First-principles data

Task: estimate the r2SCAN + spin-orbit coupling result for MoNi14Cu (P4/mmm).
Answer: MAE density 0.10 MJ/m³ and magnetocrystalline anisotropy energy 0.0090 meV per magnetic atom

Q: What does r2SCAN+rVV10 give for monoclinic Cu₃TeS (#11)?
A: The stiffness coefficient c44 is 6.5 GPa and the stiffness coefficient c35 is -8.1 GPa.

Task: estimate the r2SCAN with HSE06 band edges result for Pm substituting for Ca (Pm_Ca) in triclinic V₄Bi₆CaO₂₀ (#2) (optimal growth conditions for forming the defect) (remark: further charges may be stable).
Answer: defect formation energy of the 0 charge state for EF at the valence band edge 0.76 eV

Task: estimate the DFT-r2SCAN result for CrRh2O6 (P-31m).
Answer: mean spins by Hirshfeld partitioning (Cr) 2.16 μB

Task: estimate the HSE06 + spin-orbit coupling result for holes in monoclinic Cu₂O (#11).
Answer: maximum PF/τ at 300 K 5.4 ×10¹⁰ W/(m K² s), maximum PF/τ at 600 K 18 ×10¹⁰ W/(m K² s) and maximum PF/τ at 900 K 36 ×10¹⁰ W/(m K² s)

Task: estimate the r2SCAN + spin-orbit coupling result for tetragonal SnVRh₂ (#139).
Answer: MAE density -0.11 MJ/m³ and magnetocrystalline anisotropy energy -0.042 meV per magnetic atom

Q: What does DFT-r2SCAN give for triclinic AuPd₃Ti (#2)?
A: The Vzz at the Au nucleus is 8.34 ×10²¹ V/m² and the electric field gradient asymmetry η at the gold nucleus is 0.71.

Q: What does r2SCAN+rVV10 shifted to the HSE06 gap give for Rb2CuPuBr6 (C2/m)?
A: The n(0) is 1.79, the ion-clamped dielectric constant is 3.21, the real part of the complex refractive index at 589 nm is 1.83, the Δn (long-wavelength limit) is 0.065, the optical anisotropy Δn (589 nm) is 0.085 and the Abbe number is 26.

Task: estimate the DFT-r2SCAN result for monoclinic Zn₂AgCa₈ (#12).
Answer: ρλ figure of merit along the worst transport axis 44.0 ×10⁻¹⁶ Ω m²

Q: What does r2SCAN + spin-orbit coupling give for holes in orthorhombic BiBa₂SbS₅ (#36) (remark: The undoped crystal's own electrons and holes change the coefficient by 10 μV/K or more up to 10²⁰ per cm³ at 300 K, up to 10²⁰ at 600 K and up to 10²⁰ at 900 K, and the second set's often at heavier doping and lower temperature too. Those values hang on the gap, and on giving electrons and holes the same relaxation time. r2SCAN can close a real gap. HSE06 gives these bands a gap of 0.22 eV)?
A: The 300 K Seebeck coefficient when doped to 1e+21 carriers per cubic centimeter is 19 μV/K.

Task: estimate the r2SCAN + spin-orbit coupling result for hexagonal AlFe₃Zr₂ (#194).
Answer: Zr orbital moment for magnetization along the c axis -0.016 μB, Fe orbital moment for magnetization along the c axis 0.049 μB, Al orbital moment for magnetization along the c axis 0.000 μB, Zr orbital moment for magnetization along the a axis -0.016 μB, Fe orbital moment for magnetization along the a axis 0.050 μB and Al orbital moment for magnetization along the a axis -0.005 μB

Q: What does DFT-r2SCAN give for YCu2Au4 (I4/mmm)?
A: The electric field gradient asymmetry η at the copper nucleus is 0.00.

Task: estimate the r2SCAN+U result for orthorhombic PdNiAgO₄ (#74).
Answer: universal elastic anisotropy (AU) 3.3

Q: What does DFT-r2SCAN give for orthorhombic RhY₆S₄ (#63)?
A: The Vzz at the Rh nucleus is -13.1 ×10²¹ V/m² and the electric field gradient asymmetry η at the rhodium nucleus is 0.57.

Q: What does r2SCAN+rVV10 give for BaAu2Se2 (I41/amd)?
A: The Au quadrupolar coupling magnitude is 590 MHz and the highest ν_NQR(Au) is 298 MHz.

Task: estimate the r2SCAN with HSE06 band edges result for Mo on Mn's site in AgMnO4 (P21/c) (in equilibrium with the phases into which the crystal would decompose).
Answer: E_form (EF at midgap) 0.29 eV

Task: estimate the DFT-r2SCAN result for rhombohedral InAu₂Ge (#166).
Answer: Vzz at the Au nucleus 5.13 ×10²¹ V/m², electric field gradient asymmetry η at the gold nucleus 0.00, Au quadrupolar coupling magnitude 67.8 MHz and highest ν_NQR(Au) 33.9 MHz

Q: What does r2SCAN with HSE06 band edges give for Mo substituting for vanadium (Mo_V) in monoclinic V₂O₁₁Se₂ (#15)?
A: The (−/0) level's depth below the conduction band minimum is 0.32 eV.

Q: What does r2SCAN + spin-orbit coupling give for Ba3MnSn2O9 (P-3m1)?
A: The orbital moment μL of Mn for spins parallel to [0.13 0.26 1] is -0.018 μB and the Mn orbital moment for magnetization along the a axis is -0.018 μB.

Q: What does DFT-r2SCAN give for Mg2OSe (Pmmn)?
A: The hole-polaron mass m_pol is 2.2 mₑ.

Task: estimate the DFT-r2SCAN result for Y2Ti3Si4 (P21/c).
Answer: spin stiffness D 315 meV Å² and micromagnetic exchange constant 1.1 pJ/m

Q: What does r2SCAN + spin-orbit coupling give for trigonal IrMnSrO₆ (#149)?
A: The MAE density is 22.9 MJ/m³ and the magnetocrystalline anisotropy energy is 8.6 meV per magnetic atom.

Q: What does r2SCAN + spin-orbit coupling give for monoclinic VPdSe₄ (#8)?
A: The MAE density is 0.027 MJ/m³ and the magnetocrystalline anisotropy energy is 0.021 meV per magnetic atom.

Q: What does r2SCAN with HSE06 band edges give for Al on Zn's site in Zn2AlO2N (Cmc21) (in equilibrium with the phases into which the crystal would decompose)?
A: The E_form (EF at midgap) is -0.33 eV.

Task: estimate the r2SCAN + spin-orbit coupling result for olivine FePO4 (Pnma).
Answer: MAE density 0.037 MJ/m³ and magnetocrystalline anisotropy energy 0.016 meV per magnetic atom

Task: estimate the DFT-r2SCAN result for Ag2CdGeS4 (Pna21).
Answer: hole-polaron mass m_pol 1.7 mₑ

Task: estimate the r2SCAN+rVV10 result for the 197Au Mössbauer parameters of monoclinic RhAuTe₄ (#10).
Answer: QS(Au) 2.83 mm/s, Vzz at the Au nucleus 26.2 ×10²¹ V/m² and electric field gradient asymmetry η at the gold nucleus 0.30

Q: What does r2SCAN shifted to the HSE06 gap give for monoclinic Nb₂Eu₂O₇ (#12)?
A: The real part of the complex refractive index at 589 nm is 0.80 and the α at 589 nm (direct transitions only) is 4.7 per μm.

Q: What does r2SCAN + spin-orbit coupling give for tetragonal Co₃MnY₂Ge₄ (#115)?
A: The MAE density is -0.19 MJ/m³ and the magnetocrystalline anisotropy energy is -0.098 meV per magnetic atom.

Q: What does r2SCAN+rVV10 give for monoclinic SnRb₂SbH (#11) (temp. 300 K)?
A: The percentage contribution of four-phonon processes to the scattering of heat-carrying phonons is 18.

Q: What does r2SCAN + spin-orbit coupling give for holes in WBaO₄-II (remark: The holes are so heavy that they may hop rather than move in bands, which the calculation assumes)?
A: The maximum PF/τ at 600 K is 4.4 ×10¹⁰ W/(m K² s) and the maximum PF/τ at 900 K is 4.5 ×10¹⁰ W/(m K² s).

Q: What does DFT-r2SCAN give for Cr substituting for Al (Cr_Al) in Zr₂Al₂O₇ glass (mean across sites) (remark: the same calculation in HSE06 failed its lab check; a learned potential made the glass)?
A: The (2+/3+) level relative to the valence band maximum is 0.00 eV, the (+/2+) level relative to the valence band maximum is 0.37 eV, the (0/+) level relative to the valence band maximum is 1.17 eV, the (−/0) level relative to the valence band maximum is 3.16 eV, the (+/3+) level relative to the valence band maximum is 0.18 eV and the (0/2+) level relative to the valence band maximum is 0.77 eV.